First-principles data

Task: estimate the r²SCAN result for RbScOSe (Pmm2) (remark: doubtful).
Answer: hole mass (harmonic mean over directions) 0.562 m_e